Simulation summary

Task: estimate the r2SCAN shifted to the HSE06 gap with spin–orbit coupling result for Ca2MgI6 in P-31m.
Answer: onset of direct absorption at 1 per μm 4.32 eV, calculated onset above band gap 0.26 eV, onset of direct absorption at 10 per μm 4.98 eV, direct absorption at 589 nm 0.00 per μm and efficiency of an ideal solar cell 0.5 μm thick by direct absorption 0.0 %